First-principles data

β-mercury sulfide, +1% [001] uniaxial strain by PBEsol+D3 → E_strained − E_unstrained 0.045 meV atom⁻¹, uniaxial stress (tension positive) 0.064 GPa
Cu2NiSi [I-4m2] by DFT (PBEsol) → B_0 194 GPa
Na2KAsO4 [I-42m] by DFT (PBEsol) → heat of formation -1.77 eV/atom
WV4Zr [F-43m], external pressure of 3 GPa by HISS → lowest q = 0 optical phonon frequency ν_opt (minus sign if imaginary) 165.2 cm-1
alumina [Pnnm] by DFT (PBEsol) → B_0 64 GPa [experiment: Al2O3 (phase not stated): bulk modulus 252.1 GPa (adiabatic, ultrasonic)]
In2Mg2O5 [R3m] by mBJ → calculated direct band gap 3.535 eV
Ga2CuLiSe2S2 [C2] by DFT (PBEsol) (remark: without LO-TO splitting) → maximum zone-center phonon frequency (no LO-TO splitting) 411 cm-1
tetragonal yttrium dicarbide, (001) in-plane biaxial strain of +1% by r2SCAN meta-GGA → length of lattice vector a 3.713 angstrom, unit-cell edge length c 6.177 angstrom, D_calc 4.403 g/cm³, average distance from each atom to its closest neighbor 1.676 angstrom, shortest C–neighbor distance in the first coordination shell 1.292 angstrom, largest C–ligand distance in the first coordination shell 1.292 angstrom [experiment: unstrained YC2 (CaC2 type, I4/mmm): a = 3.664, c = 6.169 Å (297 K, neutron diffraction); unstrained YC2 (tetragonal, I4/mmm): density 4.53 g/cm³]
GaAl3As3Bi [R3m] by PET-OMAD-S (machine-learned potential) (remark: without LO-TO splitting) → maximum zone-center phonon frequency (no LO-TO splitting) 349 cm-1
In3Ga2P2Sb3 [C2] by MACE-MPA-0 (machine-learned potential) → B_0 51 GPa
Sn2GeSi [Cm] by DFT (PBEsol) → heat of formation 0.15 eV/atom
PdYAs [F-43m] by PET-MAD-S 1.6+D3(BJ) (machine-learned potential) → cell volume per atom 21.0 Å^3/atom
Zr2CuSb3 [P-4m2] by PET-MAD-S 1.6 (machine-learned potential) → heat of formation -0.52 eV/atom
AlZnPTe [R3m] by HSE06 hybrid DFT → heat of formation -0.57 eV/atom
AlMoNbW [P4mm] by optB88-vdW (remark: doubtful) → average Fermi velocity 2.891 10⁵ m/s
ZrScPSe [R3m] by DFT (PBEsol) → second-order elastic constant C13 79.53 GPa, second-order elastic constant C33 195.0 GPa, second-order elastic constant C44 78.78 GPa, Drude plasma energy ħω_p averaged over directions 2.116 eV, Drude plasma frequency for light polarized in the basal plane 2.342 eV, intraband plasma frequency ω_p (E ∥ c) 1.568 eV
Sb4AlN5 [I-4m2] by HSE06 hybrid DFT → cell volume per atom 16.7 Å^3/atom
full-Heusler AlCo2Cr, under biaxial strain of +2% in the (001) plane, other dimensions fixed by DFT (PBEsol) (remark: without LO-TO splitting) → maximum zone-center phonon frequency (no LO-TO splitting) 343 cm-1
GaMn3 [Fm-3m] by vdW-DF-cx (remark: not the ground state; doubtful: it includes the strain energy of another functional's geometry) → heat of formation 0.27 eV/atom
GaW6Ti [Amm2] by PET-OMat-S (machine-learned potential) (remark: without LO-TO splitting) → maximum zone-center phonon frequency (no LO-TO splitting) 273 cm-1
CaCu2As2 [P-3m1] by DFT (PBEsol) → cell volume per atom 18.6 Å^3/atom
SnCdCu2Se3Te [Cm] by r2SCAN meta-GGA → heat of formation -0.40 eV/atom
Bi2Au2O2SSe [P4mm] by DFT (PBEsol) (remark: doubtful: it includes the strain energy of another functional's geometry) → heat of formation -0.53 eV/atom
NiPt4Co [P4/mmm], +2.25% [100] uniaxial strain by r2SCAN meta-GGA (remark: without LO-TO splitting) → maximum zone-center phonon frequency (no LO-TO splitting) 247 cm-1